First-principles data

formula	space group	functional	bulk modulus B [GPa]
HfFeSb	Pnma	DFT-r2SCAN	123
SbSiTe3	R-3	r2SCAN+D4	23
Si2Se	Cmcm	DFT-r2SCAN	29
MgB12C2	Imma	DFT-r2SCAN	234
beta-TeI	-	r2SCAN+rVV10	15
Cs3Li2Cl5	Imm2	r2SCAN+rVV10	22
MnFe7	I4/mmm	DFT-r2SCAN	157
Ti2VC3	P-3m1	DFT-r2SCAN	283
NaCa2IO6	P21/c	r2SCAN+rVV10	94
YAl2Si2	P-3m1	DFT-r2SCAN	83
ThFe3Al2	Cmmm	DFT-r2SCAN	108
Ti4NbTe8	Cm	r2SCAN+rVV10	49